First-principles data

When trigonal Zn₃BeS₄ (P3m1) is calculated with r²SCAN, the length of lattice vector a is 3.714 Å and the length of lattice vector c is 12.26 Å. When a N substitutional on C (N_{C}) (6-fold site) in rhombohedral Sc₄C₃ (R-3m) (4.76% N doping) is calculated with LDA, the length of lattice vector a is 3.686 Å, the length of lattice vector c is 27.05 Å, the doped-site bond distance d_avg, averaged over the 6 nearest neighbours is 2.358 Å and the change in average atomic volume is -0.476 %.